Computed values

| formula | space group | system | method | remark | result |
|---|---|---|---|---|---|
| hexagonal WC (tungsten carbide) | P-6m2 | La_W defect, rich limits set by the pure elements or spontaneous vacancies, ignoring other compounds | DFT-r2SCAN | not checked against measurements; may not be converged with the cell's size | defect formation energy of dissolved La, W-rich chemical potentials, bulk La reference 7.19 eV; defect formation energy of dissolved La, C-rich chemical potentials, bulk La reference 6.73 eV |
| cubic TiC (titanium carbide) | Fm-3m | Fe_Ti defect | PBEsol on r2SCAN geometries | not checked against measurements | dissolution energy of Fe with elemental bulk Fe and Ti as reference states 3.51 eV |
| hexagonal ZrB2 (zirconium diboride) | P6/mmm | Mn_B defect | DFT-r2SCAN | not checked against measurements; may not be converged with the cell's size | dissolution energy of Mn with elemental bulk Mn and B as reference states 4.79 eV |
| tetragonal NbAl3 (niobium trialuminide) | I4/mmm | Pd_Al defect, the lowest of the inequivalent sites | optB86b-vdW on r2SCAN geometries | not checked against measurements | dissolution energy of Pd with elemental bulk Pd and Al as reference states -0.22 eV |